1. InSrP in P3m1: BLYP+D3 energy of formation -0.94 eV/atom